First-principles data

| crystal | case | method | remark | result |
|---|---|---|---|---|
| gas-phase dissociative electron attachment e⁻ + MnCp2 → MnCp⁻ + Cp | - | ωB97M-V//ωB97X-D3(BJ) | not checked against measurements; a ground state's spin is unsure | reaction threshold energy from thermochemistry at 0 K 2.28 eV |
| an O vacancy near the interface of Hf0.5Zr0.5O2/SiO2 on Si(001) | 0.1 Å into the amorphous SiO2 from interface 2, the first interface of SiO2 with Hf0.5Zr0.5O2, total charge +2, reaction: H in the O vacancy + H on a nearby anion → the vacancy + H2 | HISS | one path at one site in one model; not checked against measurements | energy change of the reaction (products minus reactants) -0.87 eV |
| fluorinated α-Al2O3 (0001) surface with an F coverage of 10.2 nm⁻² | reaction Al* + F* + Hhfac(g) → Al(hfac)* + HF(g) at a top Al atom (originally bonded to 3 F and 3 O), reconstructed surface, 1.37 nm² cell | RPBE//r2SCAN+rVV10 | not checked against measurements; the starting site has a lower form; the surface has many rebuilt forms, and lower ones may exist | ΔE_rxn for the ligand-uptake step 0.11 eV |
| zinc-blende BN | Al interstitial, +3 charge state, 1 × 10²⁰ defects per cm³, at 300 K within the relaxation time approximation, excluding scattering by free carriers | r2SCAN + T-matrix and Boltzmann transport | this method missed its lab check on dopants that give free carriers; the defect's scattering is probably a little low | vibrational frequency below which modes carry 50% of the phonon heat flux 4.7 THz; phonon MFP Λ at κ_cum/κ_L = 50% 930 nm |